Task: estimate the r²SCAN result for Cu5Ni4Co [C2/m].
Answer: net magnetic moment 0.38 μB per atom

Task: estimate the r2SCAN+rVV10 result for La3CTe [Pnma].
Answer: log moment slope with log volume 0.78 and hydrostatic bulk modulus 53.7 GPa